Calculated properties

YRh2Si2 (I4/mmm), (100) surface, 4.0 Å film by LDA (remark: doubtful) => work function 4.3 eV
delafossite AgInO2 (R-3m), (11-20) surface, 4.9 Å film by GGA-PBEsol => ionization potential 5.1 eV
(010) CoNiB surface (#46), 7.4-Å-thick slab by MACE-MPA-0 (machine-learned potential) => surface energy 3.1 J/m²
HfTa3O8 (#12) by LAK (remark: doubtful: it includes the strain energy of another functional's geometry) => formation energy -3.1 eV per atom
GeBiSbTe4 (#160), 2D form, 1L by rev-vdW-DF2 => calculated band gap 0.9 eV [experiment: bulk GeBiSbTe4 (trigonal, R-3m): band gap = 0.2 eV]
Sb2S3, sheet by SCAN => ionization potential 5.7 eV
SnSSe (#156), 2D form, 1L by HSE (remark: doubtful) => electron affinity 5.2 eV
(010) W3GeSi5 surface (#44), 19.5-Å-thick slab by GGA-PBE => work function 4.9 eV
hexagonal GaTe (P63/mmc), sheet, 2 layers by PBE+D3(BJ) => cleavage energy 0.3 J/m²
Tl3Al3P3Sb2As (#157) by HSE06+D3(BJ) (remark: doubtful: it includes the strain energy of another functional's geometry) => energy of mixing from TlAlPAs and TlAlPSb in the P3m1 structure -2.143 meV/atom
ordered In0.75Ga0.25As0.75P0.25 (#38) by GGA-PBEsol => transverse speed of sound in a polycrystal 2.359 km/s, elastic Debye temperature 264.2 K
(11-20) NaAlSSe surface (#160), 12.6-Å-thick slab by PBE0@PBE => ionization potential 5.9 eV